Simulation summary

At the r2SCAN level, SrGeF (R-3m) (for T = 600 K) shows a frequency below which heat is carried (50%) of 64 cm-1 and a frequency below which heat is carried (90%) of 127 cm-1.
According to r2SCAN, CuMg2AlSe4 (I-42m) (for T = 300 K) has a frequency below which heat is carried (50%) of 37 cm-1 and a frequency below which heat is carried (90%) of 99 cm-1.